First-principles data

crystal  symmetry  system  theory  remark  result
(101) surface of α-cristobalite SiO2 with a single-silanol density of 4.9 nm⁻²  -  ordered monolayer of the silanetriol C2H8O3Si (O-H* + R-Si(OH)3 → O-Si(OH)2R* + H2O, R = ethyl)  optB88-vdW on rev-vdW-DF2 geometries  this kind of calculation missed its lab check; the silanes aren't cross-linked  energetically most favourable coverage on a per-molecule basis, of 2.45 and 4.9 2.45 molecules/nm²
the reaction SiHBr3* → SiHBr2* + Br* on Si-terminated tetragonal WSi2(112)  -  -  rev-vdW-DF2  this method missed its lab check  intrinsic activation energy of the surface step, from the adsorbed reactant 0.33 eV; transition-state energy relative to the gas-phase reactant -0.17 eV
hcp Co  P63/mmc  interstitial He, in the lowest form on its migration path  PBEsol  a rival form or path lies close; the same calculation in RPBE missed its lab check  V_rel 6.1 Å^3
4H-silicon carbide  -  F–N defect pair (F_C–N_C), 4H polytype, charge -1, spin 1/2, on the hexagonal site of C and the quasi-cubic site of C, about C1 symmetry, nucleus: Si with 3 C at 1.89 to 1.94 Å, 2.97 Å from the atom with the most spin  DD-PBE0 on HSE06 geometries  -  net spin within the atom's Voronoi cell 0.164 electrons
Ge (germanium)  -  interstitial Ta (Ta_i), μi = μi(pure element) for every species  r²SCAN with HSE06 band edges  an unsure finite-size correction; a lower state may be missing; not checked against measurements  formation energy with the Fermi level at midgap 4.22 eV; preferred defect charge q with the electron chemical potential at mid-gap 1 e
P42/nmc-phase ZrO2 whose cation sites are 6.25% Al and whose O sites are 1.56% vacant, the vacancies compensating the dopant  -  zero stress, one Zr30Al2O63 special quasirandom structure (SQS)  r²SCAN+rVV10  this method missed its lab check  total energy difference with respect to the polar Pca2_1 polymorph -1.9 meV per formula unit
TMA adsorbed on H-terminated Si(110) with one H per outermost Si atom  -  adsorbed without dissociation, 0.80/nm²  r²SCAN+rVV10  not checked against measurements  adsorption energy referenced to half a gas-phase Al2Me6 dimer 0.11 eV
gas-phase dissociative ionization e⁻ + SiH(NHMe) → SiH⁺ + NHMe + 2 e⁻  -  -  ωB97M-V//ωB97X-D3(BJ)  not checked against measurements  thermochemical threshold at 0 K 12.08 eV
wurtzite-type GaN with boron substituted on 8.33% of the cation sites  -  (0001) film, -1% epitaxial strain, one Ga44B4N48 SQS supercell  LDA  not checked against measurements  lattice parameter a 3.070 Å; c 5.084 Å
amorphous HfO2 with 6.7 OH/nm²  -  reaction Hf(NMe2)4 → HfC8H24N4(H)* (in which the surface's O-H bond parts, with what it took from the surface in brackets; Hf(NMe2)4 = tetrakis(dimethylamido)hafnium) at a full inhibitor layer of butylamine (bound by BuNH2 + OH* → C4H10N* + H2O; 4.2 per nm²), less one molecule per cell,, 1.19 nm² surface unit cell, gas-phase pressure of 10 Pa  transition-state theory on r²SCAN+rVV10  not checked against measurements; from a constrained structure, not a true saddle; one patch of a glass that a learned potential made; the product can fall back, so it assumes a further step that takes 1 s; the top may be a constrained point on the way into the layer; with estimated vibrations  common logarithm of the net per-site reaction rate in s⁻¹ at 150 °C, competition from other reactions ignored -11.0; common logarithm of the net per-site reaction rate in s⁻¹ at 250 °C, competition from other reactions ignored -12.9; common logarithm of the net per-site reaction rate in s⁻¹ at 350 °C, competition from other reactions ignored -14.2
gas-phase ion-pair formation e⁻ + tBuBr → tBu⁺ + Br⁻ + e⁻  -  parent molecule: tert-butyl bromide  CCSD(T)//ωB97X-D3(BJ)  not checked against measurements  thermochemical threshold at 0 K 6.52 eV
GaAs (gallium arsenide)  -  interstitial Si (Si_i), under the most favourable growth conditions for the dopant, Δμ_Si = 0 eV relative to the elemental phase  r²SCAN with HSE06 band edges  a lower state may be missing; not checked against measurements  formation energy (charge +3, Fermi level at VBM) 3.78 eV; formation energy (charge +2, Fermi level at VBM) 2.79 eV; formation energy (charge +1, Fermi level at VBM) 3.77 eV; formation energy (charge -1, Fermi level at VBM) 5.89 eV; formation energy (charge -2, Fermi level at VBM) 7.49 eV; formation energy with the Fermi level at midgap 4.15 eV
I⁺ fragment ion production via e⁻ + SnBr3I → SnBr3 + I⁺ + 2e⁻ in the gas phase  -  -  CCSD(T)//ωB97X-D3(BJ)  not checked against measurements  thermochemical threshold at 0 K 12.61 eV
organosilicate glass (SiCOH) with CH3/Si = 1/3 (Si30C10O55H30 model)  -  reaction Si-CH3 + NH3 → Si-NH2 + CH4 of one molecule with one Si-CH3 bond, product geometry after breaking one typical 1.83 Å bond that joined the target Si (neighbors: 3 O, 1 C) to the leaving C (neighbors: 3 H, 1 Si, angles to this bond 108°, 112° and 113°)  r²SCAN+rVV10  the glass is a bond-switching model  r(Si_attacked–N_molecule) 1.69 Å
amorphous InGaZnO4  -  Ga atom (neighbours O at 1.82, 1.83, 1.85 and 1.91 Å; nearest metal In at 2.92 Å; 2.92 Å from the defect) at interstitial H (charge 0; as H on metal; nearest metals Zn at 1.7 Å, Zn at 2.7 Å, Zn at 2.8 Å, Ga at 2.9 Å and Zn at 3.0 Å)  HSE06 on r²SCAN geometries  a learned potential made the glass; this form is never the stable one in HSE06  s-orbital spin population in the atom's PAW sphere -0.001 electrons; np↑ − np↓ within the atomic PAW sphere -0.001 electrons; on-site d spin population (PAW sphere) 0.000 electrons
the gas-phase reaction TiCl3(OEt) → TiHCl3 + MeCHO  -  -  r²SCAN-D4//PBE0-D3(BJ)  not checked against measurements  298 K reaction enthalpy 266.3 kJ mol⁻¹
aqueous cleavage of the Zn-O bond of Zn(OH)(H2O)2-OZn(OH)(H2O)2 (a cluster model of an oxide of In, Ga, Zn or Sn, such as IGZO or ITO) by HO2⁻ (keeping its O-O bond)  -  pathway with the entering group first bound to the metal, at 1 M etchant with 3 more explicit waters  ωB97M-V/SMD//B3LYP-D4  this method missed its lab check; the metal has fewer neighbors than in many solids, so may react far more easily than its film; the metal may hold too few waters; ωB97M-V's barriers on metals are below measured ones; forms with a further bridge, which can be much lower, were left out  gas-phase electronic component of the free-energy barrier at 25 °C 65.7 kJ mol⁻¹; continuum solvation contribution to the Gibbs energy of activation at 25 °C -34.1 kJ mol⁻¹; ZPE contribution to ΔG‡ at 25 °C -7.2 kJ mol⁻¹; ΔH_therm contribution to ΔG‡(25 °C) 0.1 kJ mol⁻¹; ΔG‡ − ΔH‡ at 25 °C (entropic term, −TΔS‡) -0.9 kJ mol⁻¹
aqueous cleavage of the Si-O bond of Si(OH)3-OH by acetic acid  -  3 additional explicit water molecules, 1 M etchant, associative pathway, not the lowest path found  PBE0-D3(BJ)/SMD//B3LYP-D4  this method missed its lab check  ΔG‡(25 °C, largest rise from reactants or any earlier minimum) 65.7 kJ mol⁻¹
amorphous TiO2 with 4.1 OH/nm²  -  reaction [C4H9O3P]H* + MoCl5 → [C4H9O3P]MoCl4* + HCl at a full inhibitor layer of butylphosphonic acid (bound by BuPO3H2 + OH* → PC4H10O3* + H2O; 3.4 per nm²), 1.46 nm² surface unit cell, gas-phase pressure of 10 Pa  transition-state theory on optB88-vdW//r²SCAN+rVV10  not checked against measurements; from a constrained structure, not a true saddle; one patch of a glass that a learned potential made; the products lie above the transition state; with estimated vibrations  Arrhenius activation energy referenced to the adsorbed state at 400 °C 0.53 eV; decadic logarithm of the rate coefficient in s⁻¹ for reaction out of the adsorbed state at 400 °C 7.2; log10 γ (γ = reaction probability per collision) at 400 °C -3.7
reaction Ir(EtCp)(cod)* → Ir(cyclo[CCH2CH2CHCHCH2CH2CH])(EtCp)* + H* on Ir(111) precovered with 0.6 (EtCp) per nm²  -  1.61 nm² cell, cod: 1,5-cyclooctadiene  harmonic transition-state theory on optB88-vdW//rev-vdW-DF2  the same calculation in rev-vdW-DF2 missed its lab check on clean surfaces' barriers; may be too fast, as any rise to the separated fragments isn't counted  log10 of the forward rate constant in s⁻¹ at 200 °C 7.1; log10 of the forward rate constant in s⁻¹ at 300 °C 8.1; log10 of the forward rate constant in s⁻¹ at 400 °C 8.8
cation-codoped polar orthorhombic ZrO2 containing Gd (3.12% of cation sites) and Nb (3.12% of cation sites)  -  σ = 0, Zr30GdNbO64 SQS (one configuration), homogeneous P reversal through P4_2/nmc  LDA  the same calculation in r2SCAN+rVV10 missed its lab check; real films switch at far lower fields  forward-switching intrinsic Ec, from the steepest gradient of the energy–polarization path 10.1 MV/cm; intrinsic switching field from the maximum slope of the energy path, backward 10.3 MV/cm
(101) twin boundary in MnP-type NiSi with interstitial nitrogen  -  0.99 solute atoms/nm²  r²SCAN + Landauer transport  this method missed its lab check on pure metals' clean boundaries; a lower structure may exist; may not be converged  change in specific resistance relative to the clean grain boundary 0.59 fΩ m²; specific resistance (resistance × area) 2.27 fΩ m²; mean electron reflection probability 58.6 %; Landauer conductance per unit area 0.2583 ×10¹⁵ S/m²
cubic yttria  -  Al–Si defect pair (Al_Y–Si_Y), charge -1, C1 symmetry, local vibrational mode: the 4th highest of 5 found about its light atoms, mostly of atoms other than the defect's Si and Al  r²SCAN  its lab check passed, but had no case like this; the structure may be metastable in r2SCAN; may lie within the host's longitudinal optical band  ν_harm 641 cm⁻¹
Pt_Cu in the outermost atomic layer of Cu(100)  -  -  r²SCAN+rVV10 on rescaled rev-vdW-DF2 geometries  the same calculation in rev-vdW-DF2 missed its lab check on pure metals  energy to replace one copper atom with platinum using the elemental solids as reservoirs -0.49 eV; segregation energy relative to the equivalent site 5.4 Å below the surface (negative if this site is favored) 0.12 eV